Calculated properties

DFT (r2SCAN) predicts that CoAgInBi in No. 31 (uniaxially strained by -0.75% along [100]) has a cell volume per atom of 20.5 Å3/atom.
DFT (PBEsol) gives CuGa₂AsSe₂ in No. 119 a cell volume per atom of 22.0 Å3/atom.
PET-MAD-S 1.6 (machine-learned potential) gives Y₅Cu₄Ga in No. 123 a cell volume per atom of 21.1 Å3/atom.
vdW-DF-cx gives MgHg2STe2 in P3m1 a cell volume per atom of 31.3 Å3/atom.
optPBE-vdW predicts that TaMoAsP in No. 44 has a cell volume per atom of 16.3 Å3/atom.
DFT (r2SCAN) gives Ga₆AlPSb₆ in No. 44 (-1% isotropic strain within the (001) plane) a cell volume per atom of 27.2 Å3/atom.
DFT (PBEsol) gives Ir4P4Se3S in R3 a cell volume per atom of 15.9 Å3/atom.
PBE0 predicts that NaSbTe₂ in No. 160 has a cell volume per atom of 31.9 Å3/atom.